DFT results

Measurements on GeS2 (amorphous) find an optical gap of 3.2 eV (298 K, approximate). At the rev-vdW-DF2 level, 1T-GeS$_2$ shows a calculated bandgap of 0.5 eV.